* intermetallic Au3Al2 (1 0 0) [Pnma], 17.9-Å-thick slab: r²SCAN mean NN distance 2.560 angstrom, distance between the top and bottom atomic planes of the slab 17.43 angstrom, minimum interatomic distance 2.518 angstrom
* Ge2 Mo1 Si4 W2 [Fmm2]: r²SCAN density of states within about 0.4 eV of the Fermi energy 0.133 states/eV per atom
* intermetallic Y2IrRh [P4/mmm], Fe_Rh defect, on 1 of 8 sublattice sites: GGA-PBEsol density of states within about 0.4 eV of the Fermi energy 0.505 states/eV per atom, degree of spin polarisation around E_F -14.18 %, cell spin magnetic moment 0.775 Bohr magnetons, maximum atom-resolved spin moment 1.311 Bohr magnetons
* Ag4 Ge2 Hg2 P1 S7 [Cm], dopants on mutually distant sites: r²SCAN defect pairing energy (negative when pairing is favourable) -0.021 eV
* intermetallic IrSn [P-3m1], As_Sn defect, on 1 of 18 sublattice sites: r²SCAN density of states within about 0.4 eV of the Fermi energy 0.377 states/eV per atom
* intermetallic Pt3Ni5 [Cmmm], Au_Pt defect (next to 8 Ni and 4 Pt), on 1 of 12 sublattice sites: PBEsol+DMFT largest long-lived d-shell local moment in the paramagnetic state 0.360 Bohr magnetons, highest instantaneous on-site magnetic moment of the d electrons 1.062 Bohr magnetons
* ordered Cd0.4Zn0.6S0.6Se0.4 [R3m], Al_Cd defect (next to 4 S), Al doping level: 25%: r²SCAN calculated energy gap between occupied and unoccupied states 0.000 eV
* Cd1 Li2 Se2 Si1 Te2 [C2]: r²SCAN bulk modulus 34 GPa
* ordered Hf0.75Ti0.25O2 [P-43m], F_O defect (3-fold site), on 1 of 16 sublattice sites: r²SCAN cell spin magnetic moment 1 Bohr magnetons, maximum atom-resolved spin moment 0.478 Bohr magnetons
* Mg6CrWN8 [Cm]: GGA-PBEsol cell volume per atom 11.9 Å^3/atom
* Br1 O1 Ti1 [Pmmn], Se_Br defect, on 1 of 8 sublattice sites: r2SCAN+D3(BJ) (remark: doubtful: the cells may differ in a second way, such as a distortion that only some of them made, so their differences needn't come from the stated change) density of states within about 0.4 eV of the Fermi energy 0.603 states/eV per atom
* intermetallic V2W [Fd-3m], neutral vanadium-on-tungsten antisite defect, supercell of 24 atoms, under tungsten-rich conditions: MACE-MPA-0 (machine-learned potential) formation energy E_f 0.85 eV
* titanium silicide (Ti2Si) [P-62m]: revTPSS density of states within about 0.4 eV of the Fermi energy 0.697 states/eV per atom
* rubidium yttrium indium chloride (RbYIn2Cl6) [R3], H_i^0 defect, relative to the pure elements, supercell of 30 atoms: SCAN+rVV10 (remark: doubtful: it includes the strain energy of another functional's geometry) formation energy E_f 1.51 eV
* Sc3NiAl5 [P-62m], (10-10) surface, 17.3 Å film: r²SCAN workfunction 3.84 eV
* ordered ZnSn0.5Si0.5N2 [I-4], Bi_Sn defect, on 1 of 5 sublattice sites: BLYP (remark: doubtful: it includes the strain energy of another functional's geometry) substitutional energy 2.40 eV
* scandium hafnium germanide (ScHfGe4) [Amm2], (0 1 0) surface, 3.8-Å-thick slab: r²SCAN surface energy σ 1.39 J/m^2
* lanthanum titanium iridium silicide (La2TiIr3Si4) [C222], Zn_Si defect (site 2 of 3), on 1 of 12 sublattice sites: HSE substitutional energy 1.41 eV
* ordered PbHgSe1.75S0.25 [P3m1]: GGA-PBEsol formation energy -0.32 eV per atom
* C1 Ge5 Si2 [Pm], Al_Ge defect (site 4 of 5), Al doping level: 2.5%: DFT-LDA density of states within about 0.4 eV of the Fermi energy 0.128 states/eV per atom
* intermetallic NbNi3 [R-3m]: PET-OMat-S (machine-learned potential) bulk modulus 211 GPa
* intermetallic TaNi14Ga [P4/mmm], Mn_Ni defect (site 1 of 5), on 1 of 28 sublattice sites: GGA-PBEsol substitutional energy -0.55 eV
* intermetallic HfWCr4 [F-43m], Mn_Cr defect, on 1 of 16 sublattice sites: HSEsol density of states within about 0.4 eV of the Fermi energy 0.652 states/eV per atom
* Cd2HgSSe2 [I-4m2], (100) surface, 4.3 Å film: DFT-LDA ionisation energy 5.74 eV
* cesium actinium yttrium sulfide (Cs2AcYS4) [P2/m], As_S defect (next to 2 Ac and 1 Y), on 1 of 16 sublattice sites: GGA-PBEsol substitutional energy 3.30 eV
* P1 S4 Sc1, Ti_Sc defect in a sheet, on 1 of 6 sublattice sites: HSE lattice parameter a 6.219 angstrom, lattice constant b 6.513 angstrom, separation of the outermost nuclei along the surface normal 4.884 angstrom, ⟨d_NN⟩ (dopant site, 7-fold coordination) 2.612 angstrom, ΔA_atom/A_atom -0.689 %
* intermetallic MgIn8 [I4/mmm], Zn_Mg defect, on 1 of 4 sublattice sites: SOGGA (remark: doubtful) density of states within about 0.4 eV of the Fermi energy 0.470 states/eV per atom
* intermetallic MgAu6 [P4/mmm]: r2SCAN+SOC density of states within about 0.4 eV of the Fermi energy 0.277 states/eV per atom
* Ag2 Ge1 Mg1 S4 [I-4]: DFT-LDA (remark: doubtful) harmonic average of the effective mass of holes over crystal directions 0.627 mₑ
* strontium bismuth oxide (Sr3BiO6) [R-3], Sb_Bi defect (site 2 of 2), on 1 of 4 sublattice sites: r2SCAN+D3(BJ) density of states within about 0.4 eV of the Fermi energy 0.899 states/eV per atom
* SrPtNiGa2 [P4/nmm]: r²SCAN density of states within about 0.4 eV of the Fermi energy 0.496 states/eV per atom
* titanium aluminum antimonide (Ti8AlSb2) [C2/m]: HSE calculated E_gap 0.00 eV